DFT results

Calculations on V_O with added H near the a-Al2O3/a-InGaZnO4 interface (5.1 Å into the amorphous Al2O3 from interface 1) with DFT-HSE06 (remark: one site in one model; a nearby site is lower; a lower state of another sort isn't counted; a lower structure may be missing; the passivant doesn't stay bonded at the defect; not checked against measurements) yield an E_bind (> 0 if bound) relative to interstitial H 5.2 Å into amorphous Al2O3, EF at VBM (a-InGaZnO4) of 0.58 eV and a hydrogen binding energy with respect to interstitial H 5.2 Å into amorphous Al2O3 (positive = bound), Fermi level at the conduction-band minimum of amorphous InGaZnO4 of 0.58 eV.